First-principles data

| Crystal | Case | Functional | Remark | a-axis length [Å] | c [Å] |
|---|---|---|---|---|---|
| wz-GaN with a cation-site La concentration of 8.33% | stress-free, one quasi-random Ga44La4N48 cell | r2SCAN | not checked against measurements | 3.256 | 5.261 |